DFT results

hydroxylated monoclinic HfO2(001), with 7.6 bridging OH per nm², surface O atom (bonded to O and 3 Hf; 2.2 Å below the adsorbate-free surface's top heavy atom) beside reacted F2 (split into 2 × F (on Hf)), coverage 0.95 per nm² by r2SCAN ΔSCF on r2SCAN+rVV10 geometries (remark: its lab check passed, but had no case like this; other products may be lower) → initial-state O 1s chemical shift referenced to the substrate signal 2.11 eV
(0001) face of hexagonal-phase La2O3 after hydroxylation, with OH at an areal density of 10.0 nm⁻², surface O atom (bonded to 3 La, and to Mo of the adsorbate; 0.3 Å below the adsorbate-free surface's top heavy atom) beside intact adsorbed MoF6, surface concentration Γ = 0.83 nm⁻² by r2SCAN ΔSCF on r2SCAN+rVV10 geometries (remark: its lab check passed, but had no case like this; one of several forms of this termination; the surface is metastable, as it has a lower form; the substrate's O line converged slowly; a bond of the surface opens) → initial-state O 1s chemical shift referenced to the substrate signal 2.91 eV
zircon-type hafnium(IV) silicate, aluminum–aluminum defect pair (Al_Si–Al_Si), charge 0, atom: O with 1 O at 1.49 Å, 1 Al at 1.85 Å and 1 Hf at 2.12 Å, 1.9 Å from the defect by r2SCAN ΔSCF (remark: such values missed their lab check) → initial-state O 1s binding-energy shift with respect to the pristine crystal 2.77 eV
alpha-Al2O3 (space group R-3c), Re on Al's site, charge +4, atom: O with 1 Re at 1.82 Å and 3 Al at 1.96 to 2.21 Å, 1.8 Å from the defect by r2SCAN ΔSCF (remark: such values missed their lab check) → initial-state O 1s binding-energy shift with respect to the pristine crystal 4.27 eV